| Formula | Symmetry | Case | Theory | Remark | Result |
|---|---|---|---|---|---|
| LaCe7 | Fm-3m | - | PET-OMat-S (machine-learned potential) | - | enthalpy of mixing ΔH$_{mix}$ with respect to pure Fm$\bar{3}$m cerium and Fm$\bar{3}$m lanthanum 43.81 meV/atom; ν$_{VRH}$ 0.137; polycrystalline longitudinal sound velocity 3.003 km/s; shear sound speed (polycrystalline) 1.948 km/s; Debye temperature Θ$_{D}$ from the average sound velocity 211.1 K |
| BaSn3 | P63/mmc | - | DFT (PBEsol) | - | near-Fermi-level density of states (DOS, window half-width ≈ 0.4 eV) 0.476 states/eV per atom |
| Mg$_{2}$Sn$_{2}$As$_{3}$ | R3m | (11$\bar{2}$0) surface, 6.1 Å film | DFT (r2SCAN) | doubtful: it includes the strain energy of another functional's geometry | γ$_{surf}$ 0.5 J/m² |
| orthorhombic calcium hydride | - | Lu replacing Ca (Lu$_{\mathrm{Ca}}$), 1 in 8 | DFT (PBEsol) | - | ΔE$_{sub}$ 0.5 eV |